Simulation summary

| Formula | Space group | System | Method | Remark | Result |
|---|---|---|---|---|---|
| Zr₃Fe₂Rh | - | film with its surfaces parallel to the (110) planes, ~9 Å thick ({110} of the parent cubic lattice), outermost Fe replaced by Co | DFT (PBEsol) | - | WF 4.0 eV |
| Ba₄AgIn(101) surface | P4/mmm, tetragonal | 15.9 Å thick film | DFT (PBEsol) | - | surface energy 0.5 J m-2 |
| ThNAt | P4/nmm, tetragonal | germanium on the nitrogen site, site fraction 1/8 | v2-sregTM | - | calculated largest eigenvalue gap in the neighborhood of the Fermi level 1.157 eV; calculated highest occupied to lowest unoccupied eigenvalue gap 0.000 eV |
| SrRh2B2N | I4/mmm | - | DFT-LDA | - | density of states within about 0.4 eV of the Fermi energy 0.305 states/eV per atom |
| CdHg₆SeS₆ | Imm2, orthorhombic | - | DFT (PBEsol) | - | G_VRH 15.74 GPa; Hill-averaged Young's modulus 43.34 GPa; ω_max(Γ) of the simulation cell 280.0 cm⁻¹; VRH Poisson's ratio 0.377; polycrystalline P-wave velocity 3.303 km s⁻¹; transverse acoustic velocity vT in polycrystalline form 1.466 km s⁻¹ |
| Au₅Cu₄Ga₂(001) surface | C2/m, monoclinic | 9.6 Å thick film | HSE06 hybrid DFT | - | WF 4.6 eV |
| InGa₂TeSe₂ | P3m1, trigonal | bismuth on the tellurium site (site 2 of 2), site fraction 1/8 | rVV10 | - | ΔE_sub 1.3 eV |
| Mo₃VSeTe₇ | P3m1, trigonal | bromine on the tellurium site (site 6 of 7), site fraction 1/21 | r²SCAN+rVV10 | - | lattice constant a 3.532 Å; unit-cell edge length c 27.90 Å; average distance from the dopant site to its 3 nearest neighbors 2.581 Å; relative change in volume per atom 0.189 % |
| Ti2Zr2MoC5 | R3m | Lu substituting for Zr (site 1 of 2), 1 in 8 | DFT (PBEsol) | - | density of states within about 0.4 eV of the Fermi energy 0.259 states/eV per atom |
| CrPdAgAu | Pmmm, orthorhombic | - | LDA (VWN) | - | density of states within about 0.4 eV of the Fermi energy 0.689 states/eV per atom; spin polarization near the Fermi level 75.99 %; highest spin moment of any atom 3.527 Bohr magnetons |
| Zr₃Pd₂Al | P4/mmm, tetragonal | yttrium on the zirconium site (next to 4 Al, 4 Pd and 4 Zr), site fraction 1/12 | HSE06 hybrid DFT | doubtful: it relaxed to a cell whose proportions differ from the given one's by over 8% | density of states within about 0.4 eV of the Fermi energy 0.675 states/eV per atom |
| ordered Ta₀.₅Nb₀.₅ | Fd3̄m, cubic | titanium on the niobium site, site fraction 1/16 | rev-vdW-DF2 | doubtful: it includes the strain energy of another functional's geometry | ΔE_sub 0.1 eV |